Computed values

When the Hg_Si defect in α-quartz SiO2 in P3221, no. 154 (spin-polarized, total moment 0 μB at charge state 0 and 1 μB at charge state -1, not the lowest-energy structure but a metastable one at charge state 0) is calculated with HISS (remark: a lower electronic state was found; one vibration describes it poorly; such values missed their lab check), the Huang–Rhys factor on the q = 0 potential energy surface, starting from the q = -1 structure is 73, the 1D effective phonon energy ħΩ, charge 0, 0/-1 CCD is 14 meV, the Huang–Rhys factor on the q = -1 potential energy surface, starting from the q = 0 structure is 97, the 1D effective phonon energy ħΩ, charge -1, 0/-1 CCD is 14 meV, the 0 K emission peak width (FWHM) for capture of a CBM electron by the 0 charge state is 0.50 eV and the emission linewidth at 0 K for hole capture by the -1 charge state is 0.50 eV.
We ran HSE06 hybrid DFT on Be on Hf's site in monoclinic HfO2 in P21/c (net spin 0 μB at charge 0 and 1 μB at charge -1, in a metastable form at charge -1) (remark: it has rearranged away from the named sites; the same atoms are lower as another defect; one charge is never the lowest (negative U); one vibration describes it poorly; from an extrapolated curve; such values missed their lab check) and found that its Huang–Rhys factor on the q = 0 potential energy surface, starting from the q = -1 structure is 34.